Computed values

Crystal	Symmetry	System	Functional	Remark	Result
Cl occupying the oxygen site in amorphous 1:4:1 In-Ga-Zn oxide	-	-	HSE06 (relaxed in HSE06)	a learned potential made the glass; not checked against measurements; some of its traps are shallow in r2SCAN, and may ionise in a larger cell	transition energy E(+1/-1), standard deviation over sites 0.29 eV
amorphous multicomponent oxide with In, Ga and Zn cations in a mole ratio of 2:1:3	-	Ga atom (bonded to 5 O; to 4 O without the defect; 3.69 Å from the defect) at interstitial H (charge -1; as a hydroxyl; nearest metals Zn at 2.3 Å, In at 2.5 Å, Zn at 2.6 Å, In at 2.8 Å and In at 2.8 Å)	r²SCAN	such values missed their lab check; a learned potential made the glass; it may ionize in a larger cell; metals trap two of the electrons, and in HSE06 such forms are almost never as stable as charge +1	⁷¹Ga QCC (C_Q) 13.7 MHz; η_Q 0.81
cubic Y₂O₃	-	titanium substituting for yttrium, on the Y site with 6 O neighbours at a mean 2.28 Å, net spin 0 μB at charge +1 and 1 μB at charge 0	HSE06	the host also self-traps holes; such values missed their lab check	0 K emission peak width (FWHM) for capture of a VBM hole by the 0 charge state 0.63 eV
the reaction SiBr2I2* → SiBrI2* + Br* on Si/Ti-terminated C54-TiSi2(131) (axes a < b < c)	-	-	optB88-vdW//rev-vdW-DF2	the same calculation in rev-vdW-DF2 missed its lab check; it probably has a faster way to split; an earlier saddle may be higher; a reactant or product has no intact minimum	apparent activation barrier, referenced to the gas-phase reactant -2.84 eV
4H-SiC	-	complex formed by a fluorine interstitial defect and vanadium substituting for silicon, 4H polytype, charge -2, spin 1, on the hexagonal site of Si, about Cs symmetry, nucleus: Si with 4 C at 1.84 to 1.89 Å, 3.08 Å from the atom with the most spin, mean of 3 alike	DD-PBE0 on HSE06 geometries	the isotropic part lacks core polarization	Si-29 contact hyperfine constant -16.3 MHz; b(²⁹Si) (A∥ = a + 2b) -0.82 MHz
amorphous InGaZnO4 with 6.9 OH per nm²	-	reaction O-SiCl3* + H2O → O-SiCl2(OH)* + HCl (co-reactant's ligand exchange; following O-H* + SiCl4 → O-SiCl3* + HCl; the grafted Si is bonded to one O of the surface), 1.16 nm² cell	RPBE//r2SCAN+rVV10	not checked against measurements; one patch of a glass that a learned potential made	E_ads before reaction (negative = bound) -0.33 eV; overall reaction energy, from separated reactants to separated products -0.30 eV; energy change from the separated reactants to the separated products, at the energetically preferred site found -0.25 eV; reaction energy ΔE, separated reactants → adsorbed products (before desorption) -0.01 eV; E_des (product) -0.29 eV
ferroelectric orthorhombic HfO₂	-	complex formed by zirconium substituting for hafnium and titanium substituting for hafnium, charge -2, spin 1, about C1 symmetry, nucleus: Hf with 7 O at 2.06 to 2.28 Å, 3.51 Å from the atom with the most spin	DD-PBE0 on HSE06 geometries	hardly checked against measurements for such a metal; the electron may be partly the host's own; the isotropic part lacks core polarization	¹⁷⁷Hf isotropic hyperfine parameter a_iso 2.88 MHz; dipolar ¹⁷⁷Hf hyperfine coupling constant T (A∥ = a_iso + 2T) 0.13 MHz
single Mg adatom at a close-packed step on the Rh(100) surface	-	-	transition-state theory on r2SCAN+rVV10 with PBEsol's prefactor	this method missed its lab check on barriers; the program warned about an electronic state; the slab's magnetism may be an artefact	Γ_edge per path for hops along the step foot at 25 °C 2.7e+06 s⁻¹; Γ_edge per path for hops along the step foot at 100 °C 4.8e+07 s⁻¹; Γ_edge per path for hops along the step foot at 250 °C 1.3e+09 s⁻¹; Γ_edge per path for hops along the step foot at 400 °C 8e+09 s⁻¹
amorphous In-Zn oxide (In:Zn = 1:1)	-	O atom (bonded to 2 In and 2 Zn; 3.43 Å from the defect) at interstitial H (charge -1; as H on metal; nearest metals Zn at 1.7 Å, Zn at 1.7 Å, Zn at 2.1 Å, In at 3.4 Å and Zn at 3.5 Å)	r²SCAN	such values missed their lab check; a learned potential made the glass; usually not the lowest form at this charge; includes a lasting rearrangement of the glass	oxygen-17 quadrupolar coupling C_Q -2.56 MHz; η_Q 0.47
the reaction Hf(N(CH3)2)4(NH2)* → Hf(N(CH3)2)3(NH2)* + N(CH3)2* on Hf/N-terminated HfN(100)	-	-	RPBE//rev-vdW-DF2	this method puts whole depositions too far uphill	Δ_rE for separately adsorbed species -0.89 eV
hydroxylated monoclinic ZrO2(-111), with 4.5 bridging OH per nm²	-	surface O atom (bonded to H and Zr, and to Hf of the adsorbate; 0.9 Å above the adsorbate-free surface's top heavy atom) beside intact adsorbed Hf(OMe)4, coverage 0.75 per nm²	r2SCAN on r2SCAN+rVV10 geometries	a bond of the surface opens	Bader atomic charge q(O) in the electronic ground state -1.33 e; Bader atomic charge q(O) in the core-hole final state, hole charge counted -0.82 e
amorphous SiO₂ surface model (OH coverage = 4.1 nm⁻²)	-	band of the bend of OH bonded to Si (mixed with the motion of the slab's own bonds; the lower in wavenumber of 2 such; one mode per cell) at the reacting site before the step O-H* + SiHCl3 → O-SiHCl2* + HCl, 1.5 nm² cell	r2SCAN+rVV10	one small patch, and a learned potential made the glass; less sure, as it couples to atoms that were held	relative contribution of the named vibration to the band 70 %
HfSi₂	Cmcm	C49 structure, axes c < a < b, in shear on (100) along [001], other stresses relaxed	RPBE	-	τ_true at shear strain γ = 1.4% 1.62 GPa; τ_true at shear strain γ = 3.5% 4.00 GPa; τ_true at shear strain γ = 7% 7.74 GPa; τ_true at shear strain γ = 10.5% 11.0 GPa
free-standing (0001) film of hexagonal La₂O₃, space group P-3m1, 4 cation layers thick	-	indexed on a 3.9 × 3.9 × 6.1 Å cell, 2×2 cell, with 2 × (O added as a peroxide) on each face per 53 Å² cell	r2SCAN+rVV10	not checked against measurements	E_surf (mean of both faces, relative to the crystal and free O2 at 0 K) 0.95 J m-2; energy relative to bulk h-phase (P-3m1) and molecular O₂ at 0 K 395.2 meV per cation; E_ads per O bound as peroxide (vs. bare film + O₂, negative if favorable) -0.042 eV; magnitude of the vacuum-level offset between the two faces 0.00 eV; Δ(E_vac − E_VBM) relative to the bare film (bulk VBM, mean of the two faces) -0.16 eV
wurtzite GaN	-	complex formed by a beryllium interstitial defect and boron substituting for gallium, charge 0	r²SCAN	-	average partial charge from Bader analysis of 2 nitrogen atoms 3.7 Å away from the defect center -1.61 e; Bader charge on a single N atom at 3.9 Å from the defect centre -1.62 e
isolated Al adatom at an Ti-alloyed A-type step edge on Al(111) (Ti in alternate edge sites)	-	-	PBEsol	probably depends on the cell's size; the added element's arrangement is assumed	adatom energy at the step bottom relative to the terrace -0.869 eV
near-interface indium dangling bond (backed by two phosphorus atoms and one oxygen atom) in a stack of Al₂O₃ on indium-terminated InP(001)	-	0.5 Å into the InP from interface 1, the upper cation-terminated (001) face of InP against Al2O3, total charge 0, reaction: In• + HCl → In-Cl + H	LC-ωPBE	one path at one site in one model; the released atom ends up bonded, not free; a higher saddle may be missing; not checked against measurements	E_a,fwd 1.04 eV
interstitial H near the interface of amorphous HfO2 on amorphous Al2O3	-	5.8 Å into the amorphous HfO2 from interface 1, bonded to 1 O at charge +1, bonded to 3 Hf at charge -1	HSE06	one site in one model; a metastable level; the H stays a proton, with its electrons on the stack's own atoms; this method missed its lab check	(+1/0) charge transition level above the VBM of amorphous HfO₂ 4.86 eV; E_C − E_t (+1/0, a-HfO₂) 0.69 eV; (+1/0) charge transition level above the VBM of amorphous Al₂O₃ 5.04 eV; E_C − E_t (+1/0, a-Al₂O₃) 0.40 eV
N_O defect near the interface between amorphous Al₂O₃ and the amorphous InGaZnO₄ beneath it	-	1.4 Å into the amorphous Al2O3 from interface 2, at a site bonded to 3 Al	HSE06	one site in one model; includes a wider rearrangement of the stack; not converged with the cell's size; an unsure charge correction; this method missed its lab check	(+5/+4) charge transition level above the VBM of amorphous InGaZnO₄ 1.34 eV; E_C − E_t (+5/+4, a-InGaZnO₄) 1.29 eV; (+5/+4) charge transition level above the VBM of amorphous Al₂O₃ 1.15 eV; E_C − E_t (+5/+4, a-Al₂O₃) 4.28 eV; (+4/0) charge transition level above the VBM of amorphous InGaZnO₄ 1.74 eV; E_C − E_t (+4/0, a-InGaZnO₄) 0.89 eV
HfZrO4	Pc	Ag on Hf's site, polar orthorhombic phase, Hf and Zr in alternate (001) planes, charge 0, spin 1/2, about C1 symmetry, nucleus: Hf with 7 O at 2.09 to 2.25 Å, 3.79 Å from the atom with the most spin	DD-PBE0 on HSE06 geometries	hardly checked against measurements for such a metal; the isotropic part lacks core polarization	¹⁷⁷Hf isotropic hyperfine parameter a_iso -8.14 MHz; dipolar ¹⁷⁷Hf hyperfine coupling constant T (A∥ = a_iso + 2T) 0.87 MHz
vacancy on the C site near the SiO₂-on-4H-SiC(1-100) interface	-	2.1 Å into the 4H-SiC from interface 2, at a site bonded to 4 Si	HSE06	one site in one model; this method missed its lab check	(-1/-2) charge transition level above the VBM of amorphous SiO₂ 5.40 eV; E_C − E_t (-1/-2, a-SiO₂) 2.07 eV
AlSb	F-43m	Cu on Al's site	HSE06	this method missed its lab check on levels	E_ZPL (electron capture, initial charge -1) 1.11 eV; reorganization energy for electron capture by the q = -1 defect 0.13 eV; average phonon energy for electron capture in charge state -1 31 meV; S (Huang–Rhys, lower bound) for e⁻ capture at q = -1 4.0; classical energy barrier to non-radiative electron capture by the defect in charge state -1 1.94 eV; luminescence band maximum for radiative capture of an electron by the defect with charge -1 0.99 eV
clean (0001) surface of cobalt	-	O atom (bonded to N, and to Co of the surface) of intact adsorbed N2O, coverage 1.19 per nm²	RPBE ΔSCF on r2SCAN+rVV10 geometries	not checked against measurements; at best metastable, as a reacted form is lower	O 1s binding energy shift relative to O bonded to N in gas-phase N₂O (work function of the adsorbate-free surface added) -6.68 eV
CoSi	P2₁3	free-standing (100) nanofilm (thickness 1.75 nm), 32 atomic layers, both faces Co/Si-terminated and cut 0.87 Å above the next Co/Si layer, with 5.2 O atoms/nm² adsorbed in an ordered layer on the top face	r²SCAN	magnetic here, unlike the bulk, perhaps spuriously	maximum magnetic moment per atomic site 0.95 Bohr magnetons; min. on-site moment μ_min (negative if antiparallel to μ_max) -0.16 Bohr magnetons; sum of local magnetic moments per 33-atom cell 3.45 Bohr magnetons